Calculated properties

Task: estimate the PBEsol result for Sc3C2 (space group R-3c).
Answer: near-Fermi-level density of states (DOS, window half-width ≈ 0.2 eV) 0.704 states/eV per atom, arithmetic mean of the Voigt and Reuss shear moduli 65.69 GPa, E_VRH 169.3 GPa, elastic constant C11 212.0 GPa, elastic constant C12 102.3 GPa and elastic constant C13 83.39 GPa

Q: What does MEAM (force field) give for Al2Fe7 (space group P-3m1)?
A: The volume per atom is 12.0 Å³/atom.